Crystal, Symmetry, Theory, Permittivity at 633 nm (ε1), Permittivity at 633 nm (ε2)
Mg3Sn5, Cmmm, r2SCAN, -31, 21
LaPd4Cu2Al, R-3m, r2SCAN, -7.5, 13